tetragonal ordered SrHf0.5Ti0.5O3 (I4/m); DFT (PBEsol) (remark: doubtful); electron effective mass: 0.78 m_0
orthorhombic ordered Hf0.75Zr0.25O2 (Amm2); DFT (PBEsol); electron effective mass: 0.85 m_0
tetragonal ordered HfSn0.5Si0.5O4 (I-4m2), biaxial ε∥ = -3%, (110) plane; DFT (PBEsol); electron effective mass: 0.55 m_0
monoclinic ordered Al0.5Sc0.25In0.25N (P2/m); SCAN (remark: doubtful); electron effective mass: 0.58 m_0
hexagonal LuH3O3 (P63), biaxial ε∥ = +3%, (11-20) plane; TPSS (remark: doubtful: the cell may not be fully relaxed); electron effective mass: 0.45 m_0
monoclinic Ge4TiSnO8 (P2/m); DFT (PBE) (remark: doubtful); electron effective mass: 1.20 m_0
monoclinic ordered Sn0.5Si0.5O2 (P21), sheared by +0.75% between the [001] and [010] axes; r2SCAN meta-GGA; electron effective mass: 0.57 m_0
monoclinic ordered Ge0.25Si0.75 (Cm); GFN1-xTB (tight binding) (remark: doubtful); electron effective mass: 0.40 m_0